First-principles data

[r²SCAN on r²SCAN+rVV10 geometries] freestanding ZrO₂ membrane with (001) faces and 6 cation layers, derived from the polar oIII polymorph (Pca2_1), polar axis [001], (1×2) surface cell of 53 Å² with 2 × (OH⁻ adsorbed on the P+ surface, H⁺ on the P− surface) and 2 Nd_Zr + 1 V_O, dopants at the slab center (remark: not checked against measurements; includes a rearrangement of a face; sensitive to the arrangement of H; its sign can depend on which middle layer the dopants took): E_vac offset change vs. undoped film (P+ face minus P− face) = -1.43 eV
[r²SCAN ΔSCF] o-phase Hf₀.₅Zr₀.₅O₂ MIM stack (TiN(111) electrodes, O excess of 5.6 atoms nm⁻²), O atom (bonded to 1 Hf at 2.07 Å and 3 Ti at 2.09 to 2.34 Å; 2.9 Å from the defect's centre; 1.3 Å outside the electrode's outer plane that the polarization points towards) at Cl on N's site (0.9 Å into the electrode from the electrode's outer plane that the polarization points towards) in a stack (remark: atoms' shifts narrowly missed their lab check; one small model of the interface; the oxide has a head-to-head domain wall; the oxide's binding energies are probably too high): O 1s XPS peak position in binding energy (EF = 0, calibrated to one measured peak) = 531.39 eV